Relaxed structures from a DFT study of interstitial H near the interface of SiO2 on relaxed Si0.75Ge0.25(001)

They can include metastable forms and reference structures, such as a clean host or a free molecule. Learned potentials proposed many of the starting structures, and made any amorphous part.

A periodic cell (Ge24H5O72Si112, charge -1), relaxed in r2SCAN:
213
Lattice="10.9898 0 0 0 10.9898 0 0.0872 0.6446 30.3031" pbc="T T T"
H 2.745 8.345 0.037
O 10.66 5.241 0.153
O 10.919 0.388 0.285
O 5.305 9.141 0.411
O 3.511 10.949 0.402
Ge 6.601 1.22 0.54
Ge 1.736 7.317 0.532
Si 4.685 4.714 0.71
Si 6.572 6.272 0.722
Si 9.867 10.207 0.749
Si 0.968 1.558 0.782
Si 9.513 4.372 0.901
Si 5.774 8.246 1.708
Si 2.728 0.42 1.797
Si 5.596 2.919 1.941
Si 2.879 5.713 1.897
Si 0.114 8.509 1.901
Si 8.21 0.215 2.032
Si 10.841 2.969 2.177
Si 8.208 5.673 2.265
Si 4.216 7.119 3.233
Si 1.533 9.836 3.228
Si 4.147 1.621 3.266
Si 1.45 4.342 3.266
Si 9.693 7.163 3.313
Si 6.947 9.678 3.263
Si 9.537 1.554 3.469
Si 6.932 4.166 3.471
Ge 5.505 0.122 4.599
Si 2.859 8.469 4.636
Ge 0.065 0.143 4.666
Si 2.802 2.976 4.662
Ge 0.054 5.705 4.665
Ge 5.505 5.658 4.682
Si 8.339 8.461 4.718
Si 8.283 2.909 4.877
Ge 6.874 1.492 6.13
Ge 1.44 1.586 6.069
Si 4.133 4.304 6.101
Si 9.685 4.323 6.121
Ge 1.463 7.102 6.062
Ge 6.949 7.051 6.078
Si 4.162 9.793 6.075
Si 9.681 9.793 6.116
Si 5.539 8.442 7.44
Si 2.813 0.175 7.451
Si 0.054 2.949 7.467
Si 5.502 2.928 7.468
Si 2.794 5.682 7.462
Si 8.311 5.67 7.48
Si 0.053 8.436 7.477
Si 8.312 11.144 7.486
Si 4.144 1.565 8.828
Si 9.665 1.57 8.814
Si 1.437 4.296 8.816
Si 6.932 4.273 8.808
Si 4.162 7.071 8.797
Si 9.654 7.065 8.827
Si 1.449 9.791 8.822
Si 6.928 9.777 8.813
Si 2.807 2.95 10.186
Si 8.317 2.932 10.183
Ge 11.011 5.641 10.192
Ge 5.522 5.659 10.17
Si 2.818 8.426 10.191
Si 8.282 8.436 10.18
Ge 0.05 11.165 10.204
Ge 5.542 11.164 10.196
Ge 1.454 1.599 11.623
Ge 6.955 1.584 11.617
Si 4.15 4.292 11.581
Si 9.647 4.265 11.605
Ge 1.437 7.027 11.592
Ge 6.913 7.062 11.591
Si 4.171 9.777 11.585
Si 9.632 9.776 11.561
Si 8.287 5.649 12.941
Si 10.97 8.39 12.904
Si 0.045 2.962 13.017
Si 5.552 3.002 12.959
Si 2.786 5.604 12.991
Si 5.502 8.416 12.986
Si 8.333 11.147 12.976
Si 2.854 11.165 12.952
Si 1.377 9.772 14.158
Si 4.252 1.584 14.29
Si 9.661 1.583 14.341
Si 4.08 7.039 14.321
Si 9.65 6.976 14.302
Si 6.968 9.736 14.297
Si 1.442 4.266 14.441
Si 6.885 4.4 14.354
Si 8.287 3.012 15.632
Si 2.641 8.408 15.586
Si 2.829 2.807 15.74
Si 8.323 8.365 15.668
Ge 0.074 11.126 15.656
Ge 5.671 11.169 15.659
Ge 0.062 5.719 15.829
Ge 5.481 5.802 15.785
Ge 3.754 10.133 16.722
Si 2.014 0.806 16.859
Si 10.101 9.328 16.871
Si 7.096 1.581 17.005
Si 0.874 7.697 17.006
Si 4.204 4.23 17.055
Ge 9.747 4.123 17.186
Si 6.869 7.243 17.176
H 10.754 3.049 17.614
O 8.337 0.944 17.898
O 3.249 5.127 18.086
O 7.525 6.086 18.104
O 6.281 8.352 18.234
H 3.961 9.738 18.172
Si 5.458 2.624 18.287
O 9.681 9.744 18.413
O 1.851 0.661 18.521
O 4.354 1.476 18.697
O 1.1 7.602 18.653
Si 8.727 5.402 18.937
Si 8.778 10.916 19.078
O 2.262 2.986 19.224
O 0.861 5.105 19.248
Si 2.371 4.563 19.336
Si 2.898 1.533 19.412
O 9.748 6.575 19.417
O 6.087 3.147 19.68
Si 0.357 6.582 19.682
Si 6.388 9.047 19.712
O 7.401 10.31 19.662
O 9.657 0.696 20.209
O 4.937 9.547 20.224
O 8.08 4.718 20.254
Si 6.627 4.204 20.766
O 3.009 4.904 20.751
O 6.99 8.017 20.825
O 5.552 5.39 20.895
O 3.826 7.364 20.917
O 3.091 1.196 20.962
O 0.729 6.804 21.223
Si 4.1 5.859 21.453
Si 4.127 8.844 21.501
Si 10.227 11.317 21.689
O 2.818 9.75 21.777
O 0.814 0.565 21.93
O 9.974 9.736 21.867
Si 2.399 11.276 22.109
O 6.821 3.418 22.151
Si 6.725 8.111 22.436
O 5.296 8.835 22.652
O 9.389 1.154 22.791
Si 0.257 6.535 22.76
O 9.875 7.379 22.926
O 3.936 5.716 23.029
O 6.806 6.621 23.035
O 10.704 5.028 23.069
Si 9.43 8.889 23.124
O 7.826 9.025 23.179
H 3.263 7.899 23.272
O 2.912 0.666 23.591
O 5.002 2.182 23.663
Si 6.329 3.082 23.652
O 1.385 6.883 23.812
Si 3.035 6.655 24.12
Si 9.008 1.776 24.235
O 7.459 2.162 24.326
O 6.122 4.478 24.447
O 9.886 3.08 24.514
Si 9.947 4.683 24.46
Si 6.967 5.864 24.458
O 10.043 9.384 24.51
Si 3.894 1.476 24.602
O 8.505 5.4 24.604
O 2.728 5.266 25.113
O 3.065 2.633 25.34
O 9.274 0.725 25.422
O 3.86 7.419 25.371
O 6.466 6.901 25.606
Si 10.086 10.376 25.75
O 4.572 11.506 25.743
O 10.777 5.157 25.76
O 0.661 10.684 26.007
Si 3.13 4.085 26.067
Si 5.128 7.562 26.308
O 5.292 9.139 26.721
O 4.572 4.258 26.819
Si 4.484 10.509 27.028
O 9.435 9.701 27.077
Si 10.566 5.111 27.344
O 2.911 10.233 27.311
O 2.158 3.936 27.355
Si 1.443 10.864 27.407
O 9.073 5.629 27.728
O 4.964 6.735 27.707
O 1.418 1.436 27.762
O 10.73 3.597 27.952
Si 5.124 5.153 28.026
O 0.647 6.143 28.018
Si 1.226 2.968 28.201
O 6.678 4.702 28.187
O 5.04 11.159 28.439
Si 10.064 9.508 28.546
O 0.62 10.025 28.527
Si 7.946 5.423 28.855
O 10.098 7.981 29.031
Si 0.321 6.953 29.379
O 4.399 4.909 29.468
O 7.417 6.818 29.538
H 7.407 2.404 29.62
O 9.239 10.341 29.662
O 1.585 3.028 29.782
O 8.571 4.477 30.04
Si 5.064 11.243 30.069

A periodic cell (Ge24H5O72Si112, charge +1), relaxed in r2SCAN:
213
Lattice="10.9898 0 0 0 10.9898 0 0.0872 0.6446 30.3031" pbc="T T T"
O 10.402 5.407 0.067
O 10.904 0.36 0.299
O 5.285 9.103 0.396
O 3.481 10.91 0.418
Ge 6.575 1.207 0.547
Ge 1.644 7.313 0.5
Si 4.644 4.719 0.683
Si 6.549 6.251 0.715
Si 0.964 1.502 0.84
Si 9.85 10.189 0.805
Si 9.443 4.385 0.891
Si 5.755 8.224 1.71
Si 2.714 0.363 1.84
Si 5.543 2.909 1.918
Si 2.826 5.713 1.86
Si 0.075 8.486 1.934
Si 8.182 0.216 2.046
Si 10.826 2.994 2.133
Si 8.151 5.646 2.285
Si 4.176 7.106 3.213
Si 4.122 1.605 3.271
Si 1.426 4.341 3.256
Si 9.649 7.136 3.323
Si 6.919 9.668 3.263
Si 1.508 9.802 3.254
Si 9.517 1.578 3.448
Si 6.867 4.143 3.474
Ge 5.483 0.111 4.602
Si 2.837 8.445 4.647
Ge 0.035 0.147 4.654
Si 2.773 2.967 4.654
Ge 5.454 5.646 4.678
Ge 0.025 5.69 4.665
Si 8.306 8.449 4.72
Si 8.248 2.904 4.869
Ge 6.854 1.479 6.128
Ge 1.412 1.578 6.062
Si 4.096 4.291 6.102
Si 9.653 4.312 6.116
Ge 6.911 7.039 6.069
Ge 1.435 7.084 6.064
Si 4.138 9.782 6.074
Si 9.654 9.788 6.104
Si 2.787 0.167 7.442
Si 5.513 8.432 7.438
Si 0.024 2.938 7.461
Si 5.479 2.917 7.459
Si 2.762 5.668 7.466
Si 8.281 5.663 7.471
Si 0.028 8.43 7.466
Si 8.289 11.132 7.483
Si 4.121 1.556 8.818
Si 9.641 1.559 8.809
Si 1.404 4.283 8.814
Si 6.908 4.262 8.799
Si 4.137 7.061 8.792
Si 9.628 7.059 8.815
Si 1.426 9.782 8.813
Si 6.904 9.766 8.808
Si 2.785 2.941 10.176
Si 8.294 2.923 10.176
Ge 5.499 5.649 10.159
Ge 10.98 5.633 10.186
Si 2.798 8.421 10.183
Si 8.261 8.426 10.171
Ge 0.029 11.155 10.194
Ge 5.519 11.156 10.188
Si 9.61 9.768 11.549
Ge 1.436 1.588 11.608
Ge 6.931 1.577 11.609
Si 4.131 4.282 11.571
Si 9.619 4.255 11.602
Ge 1.418 7.017 11.575
Ge 6.894 7.049 11.578
Si 4.154 9.77 11.579
Si 8.251 5.634 12.939
Si 10.954 8.382 12.882
Si 2.841 11.167 12.943
Si 5.531 2.997 12.957
Si 11.02 2.951 13.001
Si 2.772 5.599 12.976
Si 5.49 8.404 12.971
Si 8.311 11.14 12.962
Si 1.361 9.769 14.13
Si 4.238 1.584 14.294
Si 9.643 1.575 14.322
Si 4.071 7.031 14.307
Si 9.634 6.964 14.27
Si 6.954 9.724 14.282
Si 1.434 4.253 14.418
Si 6.847 4.393 14.374
Si 2.637 8.41 15.55
Si 8.269 2.996 15.625
Si 8.325 8.355 15.64
Ge 0.061 11.123 15.628
Ge 5.657 11.152 15.65
Si 2.818 2.821 15.75
Ge 0.05 5.703 15.784
Ge 5.432 5.803 15.822
Ge 3.727 10.136 16.708
Si 1.991 0.819 16.828
Si 10.116 9.306 16.83
Si 0.877 7.666 16.934
Si 7.099 1.545 16.992
Si 4.186 4.207 17.123
Si 6.882 7.238 17.146
Ge 9.739 4.122 17.157
H 10.75 3.073 17.643
O 8.339 0.905 17.896
O 7.518 6.117 18.141
O 6.323 8.393 18.205
H 3.914 9.739 18.166
Si 5.481 2.597 18.28
O 3.242 4.939 18.308
O 9.724 9.703 18.396
O 1.806 0.696 18.497
O 1.129 7.528 18.591
O 4.312 1.511 18.688
Si 8.733 5.392 18.914
Si 8.854 10.898 19.048
Si 2.889 1.442 19.438
O 0.854 5.071 19.472
O 9.75 6.561 19.454
Si 2.335 4.451 19.552
O 2.21 2.875 19.665
O 6.123 3.051 19.709
Si 0.357 6.597 19.651
Si 6.495 9.038 19.673
O 7.514 10.283 19.734
O 9.79 0.695 20.138
O 8.098 4.697 20.249
O 5.037 9.548 20.241
Si 6.664 4.142 20.747
O 5.55 5.324 20.82
O 7.023 7.934 20.766
O 3.204 0.805 20.888
O 2.943 4.913 20.979
O 3.831 7.33 20.992
O 0.709 7.074 21.18
Si 4.168 5.815 21.448
Si 4.283 8.808 21.457
Si 10.309 11.312 21.623
O 9.829 9.786 21.846
O 0.913 11.313 21.944
O 2.942 9.519 22.081
O 6.823 3.44 22.183
Si 2.496 11.121 22.151
Si 6.798 7.91 22.368
O 9.613 1.264 22.716
Si 0.507 6.86 22.738
O 5.355 8.614 22.67
O 6.848 6.407 22.934
O 4.157 5.75 23.081
H 2.361 8.153 23.157
O 7.907 8.7 23.199
Si 9.449 9.084 23.234
O 0.169 5.415 23.294
O 10.492 7.874 23.412
O 2.039 7.264 23.478
O 3.047 0.667 23.566
Si 6.491 3.055 23.71
O 5.06 2.334 23.82
O 9.659 3.488 23.947
Si 9.171 1.975 24.088
O 7.566 1.968 24.223
Si 3.294 6.335 24.29
Si 10.088 4.93 24.442
Si 7.186 5.91 24.444
O 9.62 9.983 24.518
Si 3.95 1.497 24.636
O 6.573 4.42 24.6
O 8.796 5.889 24.566
O 2.629 5.188 25.157
O 4.016 7.452 25.16
O 2.988 2.594 25.327
O 9.789 1.339 25.441
O 6.567 6.973 25.504
O 4.61 0.557 25.782
O 10.834 4.904 25.849
Si 10.13 10.788 25.787
O 0.742 10.605 25.948
Si 3.082 3.967 26.154
Si 5.254 7.605 26.235
O 5.338 9.165 26.634
O 4.549 4.266 26.746
Si 4.519 10.516 27.05
O 9.412 10.197 27.11
O 2.953 10.157 27.255
O 2.142 3.899 27.428
Si 10.552 4.982 27.437
Si 1.5 10.822 27.374
O 4.953 6.72 27.545
O 1.493 1.407 27.676
O 9.046 5.508 27.71
Si 5.116 5.156 27.983
O 0.618 6.06 28.038
O 10.735 3.49 28.074
O 6.652 4.687 28.118
Si 1.24 2.874 28.278
Si 10.057 9.639 28.495
O 0.642 10.071 28.511
O 5.036 11.135 28.459
O 10.085 8.043 28.665
Si 7.914 5.368 28.858
Si 0.212 7.019 29.294
O 4.368 4.968 29.4
O 7.383 6.775 29.507
H 7.35 2.349 29.589
O 9.243 10.29 29.717
O 1.666 2.904 29.82
O 8.503 4.421 30.046
Si 5.045 11.222 30.111
H 2.743 8.978 30.295

A periodic cell (Ge24H5O72Si112, charge +1), relaxed in r2SCAN:
213
Lattice="10.9898 0 0 0 10.9898 0 0.0872 0.6446 30.3031" pbc="T T T"
H 2.663 8.339 0
O 10.422 5.403 0.079
O 10.903 0.363 0.301
O 5.284 9.108 0.406
O 3.483 10.919 0.417
Ge 1.651 7.316 0.503
Ge 6.579 1.21 0.551
Si 4.648 4.717 0.682
Si 6.549 6.252 0.714
Si 0.962 1.51 0.832
Si 9.851 10.191 0.805
Si 9.447 4.386 0.891
Si 5.757 8.224 1.714
Si 2.713 0.372 1.836
Si 5.546 2.911 1.922
Si 2.83 5.713 1.86
Si 0.078 8.488 1.934
Si 8.184 0.217 2.05
Si 10.825 2.994 2.137
Si 8.153 5.648 2.285
Si 4.178 7.105 3.216
Si 4.123 1.607 3.272
Si 1.427 4.342 3.256
Si 9.652 7.138 3.323
Si 6.921 9.668 3.267
Si 1.509 9.806 3.253
Si 9.519 1.577 3.452
Si 6.871 4.145 3.477
Ge 5.483 0.112 4.603
Si 2.838 8.446 4.647
Ge 0.036 0.147 4.657
Si 2.774 2.968 4.656
Ge 5.457 5.646 4.681
Ge 0.027 5.691 4.666
Si 8.308 8.449 4.722
Si 8.25 2.904 4.872
Ge 6.855 1.479 6.13
Ge 1.413 1.579 6.065
Si 4.097 4.291 6.105
Si 9.655 4.312 6.118
Ge 6.913 7.039 6.072
Ge 1.437 7.085 6.064
Si 4.139 9.782 6.076
Si 9.655 9.788 6.107
Si 2.788 0.167 7.445
Si 5.514 8.432 7.44
Si 0.025 2.937 7.463
Si 5.48 2.916 7.462
Si 2.763 5.668 7.468
Si 8.282 5.662 7.474
Si 0.03 8.429 7.469
Si 8.289 11.132 7.485
Si 4.121 1.555 8.821
Si 9.641 1.559 8.811
Si 1.405 4.283 8.817
Si 6.909 4.262 8.802
Si 4.138 7.061 8.794
Si 9.628 7.058 8.818
Si 1.427 9.781 8.815
Si 6.904 9.765 8.811
Si 2.785 2.94 10.179
Si 8.294 2.922 10.179
Ge 5.499 5.647 10.162
Ge 10.979 5.631 10.189
Si 2.799 8.421 10.186
Si 8.261 8.424 10.174
Ge 0.029 11.154 10.196
Ge 5.519 11.154 10.191
Ge 1.436 1.585 11.611
Ge 6.931 1.576 11.611
Si 4.13 4.281 11.574
Si 9.618 4.253 11.607
Ge 1.419 7.016 11.576
Ge 6.893 7.047 11.581
Si 4.155 9.768 11.584
Si 9.61 9.766 11.551
Si 8.248 5.633 12.945
Si 10.954 8.379 12.882
Si 2.839 11.163 12.947
Si 11.02 2.948 13.004
Si 5.531 2.996 12.959
Si 2.771 5.599 12.979
Si 5.49 8.401 12.977
Si 8.31 11.138 12.964
Si 1.359 9.763 14.133
Si 4.238 1.583 14.296
Si 9.641 1.572 14.323
Si 4.069 7.029 14.314
Si 9.636 6.963 14.273
Si 6.955 9.721 14.286
Si 1.433 4.253 14.42
Si 6.842 4.391 14.379
Si 8.269 2.995 15.626
Si 2.63 8.402 15.558
Si 8.33 8.354 15.644
Ge 0.057 11.117 15.629
Ge 5.656 11.149 15.653
Si 2.819 2.823 15.75
Ge 0.048 5.698 15.788
Ge 5.424 5.798 15.833
Ge 3.72 10.135 16.706
Si 1.988 0.823 16.819
Si 10.123 9.3 16.842
Si 7.1 1.543 16.991
Si 0.877 7.651 16.953
Si 4.179 4.198 17.141
Si 6.886 7.233 17.142
Ge 9.736 4.12 17.162
H 10.746 3.068 17.646
O 8.342 0.907 17.897
O 7.519 6.122 18.149
O 6.327 8.399 18.195
H 3.9 9.745 18.167
Si 5.488 2.594 18.284
O 3.235 4.896 18.345
O 9.734 9.712 18.407
O 1.799 0.714 18.492
O 1.135 7.497 18.603
O 4.317 1.506 18.699
Si 8.733 5.391 18.921
Si 8.861 10.907 19.05
Si 2.893 1.431 19.434
O 0.849 5.048 19.503
O 9.754 6.553 19.456
Si 2.33 4.432 19.6
O 6.13 3.037 19.715
Si 0.36 6.583 19.684
Si 6.511 9.042 19.657
O 7.52 10.287 19.738
O 2.229 2.85 19.755
O 9.781 0.71 20.151
O 5.039 9.561 20.224
O 8.092 4.695 20.252
Si 6.664 4.131 20.756
O 5.538 5.3 20.834
O 7.004 7.935 20.76
O 3.214 0.718 20.866
O 2.932 4.914 21.02
O 3.85 7.313 20.973
O 0.71 7.083 21.191
Si 4.355 8.755 21.421
Si 4.169 5.796 21.493
Si 10.277 11.327 21.641
O 9.853 9.79 21.855
O 0.898 11.35 21.962
O 2.928 9.499 22.073
O 6.831 3.42 22.185
Si 2.464 11.205 22.166
Si 6.823 7.906 22.37
O 9.595 1.277 22.736
O 5.372 8.63 22.666
H 2.502 8.827 22.681
Si 0.587 6.857 22.777
O 6.856 6.406 22.925
O 4.186 5.781 23.111
O 0.109 5.402 23.246
O 7.928 8.707 23.181
Si 9.481 9.062 23.24
O 2.045 7.233 23.448
O 10.513 7.861 23.416
O 3.062 0.653 23.573
Si 6.487 3.051 23.714
O 5.054 2.323 23.807
O 9.627 3.491 23.991
Si 9.152 1.978 24.12
O 7.546 1.955 24.243
Si 3.219 6.397 24.259
Si 10.074 4.95 24.429
Si 7.168 5.91 24.448
O 9.626 9.982 24.514
O 6.559 4.416 24.594
O 8.773 5.896 24.582
Si 3.962 1.505 24.66
O 2.656 5.195 25.153
O 3.982 7.478 25.166
O 2.988 2.594 25.327
O 9.774 1.328 25.461
O 6.535 6.976 25.491
O 4.616 0.548 25.787
O 10.836 4.945 25.832
Si 10.127 10.776 25.793
O 0.741 10.609 25.952
Si 3.089 3.984 26.143
Si 5.216 7.598 26.227
O 5.329 9.155 26.651
O 4.559 4.234 26.757
O 9.41 10.175 27.111
Si 4.52 10.507 27.061
O 2.95 10.169 27.266
O 2.144 3.906 27.417
Si 10.556 5.003 27.42
Si 1.496 10.829 27.38
O 4.937 6.704 27.54
O 1.484 1.414 27.678
O 9.052 5.528 27.708
O 10.733 3.505 28.049
Si 5.118 5.145 27.979
O 0.625 6.069 28.04
O 6.66 4.692 28.116
Si 1.236 2.889 28.265
Si 10.056 9.635 28.503
O 0.638 10.074 28.515
O 5.043 11.136 28.464
O 10.085 8.042 28.689
Si 7.919 5.378 28.854
Si 0.221 7.018 29.301
O 4.378 4.956 29.403
O 7.385 6.781 29.509
H 7.357 2.355 29.597
O 9.24 10.296 29.719
O 1.651 2.918 29.812
O 8.511 4.429 30.041
Si 5.048 11.226 30.115

A periodic cell (Ge24H5O72Si112, charge +1), relaxed in r2SCAN:
213
Lattice="10.9898 0 0 0 10.9898 0 0.0872 0.6446 30.3031" pbc="T T T"
H 2.717 8.364 0.033
O 10.635 5.24 0.109
O 10.898 0.383 0.291
O 5.282 9.14 0.425
O 3.496 10.97 0.379
Ge 6.6 1.234 0.543
Ge 1.719 7.341 0.56
Si 4.697 4.755 0.716
Si 6.575 6.305 0.729
Si 0.942 1.54 0.832
Si 9.849 10.21 0.795
Si 9.493 4.379 0.884
Si 5.76 8.259 1.737
Si 2.724 0.415 1.804
Si 5.579 2.933 1.931
Si 2.868 5.722 1.898
Si 0.098 8.519 1.933
Si 8.192 0.231 2.056
Si 10.812 2.981 2.181
Si 8.208 5.684 2.255
Si 4.202 7.127 3.243
Si 1.529 9.845 3.242
Si 4.134 1.632 3.263
Si 1.432 4.352 3.264
Si 9.679 7.168 3.327
Si 6.928 9.694 3.28
Si 9.517 1.572 3.486
Si 6.918 4.181 3.462
Ge 5.489 0.14 4.607
Si 2.847 8.477 4.648
Ge 0.054 0.158 4.671
Si 2.786 2.986 4.658
Ge 0.043 5.714 4.672
Ge 5.495 5.668 4.684
Si 8.323 8.471 4.726
Si 8.261 2.929 4.883
Ge 6.857 1.509 6.135
Ge 1.427 1.6 6.071
Si 4.117 4.314 6.097
Si 9.67 4.336 6.124
Ge 1.449 7.113 6.067
Ge 6.934 7.063 6.082
Si 4.148 9.807 6.08
Si 9.668 9.805 6.116
Si 5.525 8.455 7.441
Si 2.797 0.188 7.452
Si 8.299 0.167 7.484
Si 5.485 2.941 7.469
Si 0.039 2.96 7.467
Si 2.781 5.692 7.461
Si 8.297 5.684 7.482
Si 0.039 8.448 7.478
Si 4.128 1.578 8.826
Si 9.65 1.583 8.812
Si 1.421 4.308 8.813
Si 6.917 4.285 8.806
Si 4.148 7.083 8.794
Si 9.639 7.079 8.826
Si 1.434 9.803 8.821
Si 6.914 9.79 8.81
Si 8.301 2.945 10.18
Si 2.79 2.962 10.181
Ge 5.507 5.672 10.165
Ge 10.993 5.652 10.187
Si 2.804 8.439 10.187
Si 8.268 8.449 10.176
Ge 0.035 11.177 10.199
Ge 5.527 11.176 10.19
Ge 1.439 1.612 11.614
Ge 6.938 1.597 11.611
Si 4.135 4.303 11.574
Si 9.628 4.278 11.601
Ge 1.422 7.037 11.582
Ge 6.898 7.074 11.583
Si 4.159 9.789 11.578
Si 9.615 9.79 11.554
Si 8.263 5.659 12.938
Si 10.954 8.401 12.888
Si 2.843 11.181 12.941
Si 5.534 3.015 12.954
Si 11.019 2.974 13.006
Si 2.772 5.616 12.979
Si 5.491 8.427 12.976
Si 8.315 11.161 12.967
Si 1.363 9.786 14.133
Si 4.239 1.598 14.287
Si 9.641 1.599 14.327
Si 4.068 7.05 14.306
Si 9.633 6.99 14.284
Si 6.955 9.747 14.287
Si 1.429 4.276 14.426
Si 6.859 4.41 14.358
Si 8.265 3.019 15.63
Si 2.632 8.422 15.557
Ge 0.057 11.14 15.625
Si 2.811 2.821 15.737
Si 8.316 8.381 15.657
Ge 5.66 11.177 15.653
Ge 0.049 5.731 15.8
Ge 5.446 5.815 15.794
Ge 3.734 10.146 16.702
Si 1.99 0.814 16.829
Si 10.104 9.343 16.845
Si 7.084 1.583 17.005
Si 0.866 7.704 16.956
Si 4.18 4.229 17.07
Ge 9.727 4.151 17.164
Si 6.858 7.258 17.151
H 10.725 3.09 17.646
O 8.312 0.956 17.933
O 7.493 6.139 18.146
O 3.211 5.047 18.171
O 6.269 8.395 18.215
H 3.919 9.751 18.159
Si 5.445 2.625 18.279
O 9.717 9.764 18.405
O 1.812 0.657 18.498
O 1.101 7.592 18.613
O 4.309 1.51 18.704
Si 8.716 5.425 18.919
Si 8.82 10.93 19.072
O 0.811 5.105 19.33
Si 2.857 1.493 19.408
O 2.166 2.935 19.413
Si 2.297 4.509 19.39
O 9.723 6.602 19.454
Si 0.336 6.619 19.649
O 6.077 3.106 19.704
Si 6.438 9.064 19.673
O 7.479 10.284 19.724
O 9.7 0.707 20.217
O 8.073 4.729 20.251
O 5.007 9.605 20.264
Si 6.625 4.2 20.732
O 2.933 4.906 20.82
O 5.53 5.399 20.804
O 6.925 7.974 20.797
O 3.097 1.025 20.93
O 3.774 7.372 20.9
O 0.743 6.949 21.183
Si 4.095 5.852 21.344
Si 4.154 8.851 21.406
Si 10.229 11.295 21.693
O 2.854 9.637 21.918
O 9.895 9.722 21.859
O 0.823 11.442 21.99
Si 2.409 11.199 22.125
O 6.769 3.504 22.177
Si 6.719 7.991 22.392
Si 0.423 6.665 22.727
O 5.194 8.599 22.707
O 9.423 1.13 22.822
O 4.02 5.756 22.971
O 6.822 6.501 22.974
O 10.975 5.163 23.137
O 10.114 7.501 23.151
O 7.794 8.889 23.167
Si 9.41 8.934 23.168
O 2.975 0.629 23.581
O 1.77 7.015 23.612
O 5.021 2.236 23.741
Si 6.366 3.11 23.682
H 4.476 8.081 24.093
Si 9.083 1.844 24.228
Si 3.09 6.286 24.157
O 7.523 2.201 24.308
O 9.969 3.168 24.351
Si 10.087 4.754 24.438
Si 7.087 5.846 24.428
O 6.206 4.495 24.539
O 8.636 5.47 24.533
O 9.855 9.584 24.537
Si 3.914 1.45 24.61
O 4.088 7.534 24.864
O 3.002 2.576 25.327
O 2.894 5.224 25.304
O 9.385 0.934 25.517
O 6.583 6.978 25.515
O 10.87 5.176 25.777
Si 10.057 10.499 25.815
O 4.59 11.493 25.754
O 0.665 10.643 26.012
Si 3.17 3.902 26.213
Si 5.247 7.564 26.21
O 5.223 9.105 26.632
O 4.619 3.998 26.905
O 9.392 9.816 27.121
Si 4.466 10.516 27.056
O 2.897 10.227 27.297
O 2.146 3.905 27.421
Si 10.59 5.145 27.369
O 4.755 6.573 27.35
Si 1.422 10.857 27.426
O 1.387 1.437 27.742
O 9.094 5.685 27.69
O 10.711 3.618 27.95
O 6.717 4.815 28.049
Si 5.137 5.088 27.98
O 0.684 6.166 28.023
Si 1.171 2.943 28.26
O 5.058 11.104 28.444
O 0.604 10.033 28.545
Si 10.039 9.534 28.579
Si 7.958 5.496 28.826
O 10.089 7.984 28.974
O 4.447 5.008 29.426
Si 0.323 6.983 29.389
O 7.363 6.87 29.494
H 7.39 2.401 29.602
O 9.216 10.33 29.708
O 1.554 3.008 29.814
O 8.54 4.524 29.995
Si 5.063 11.247 30.1
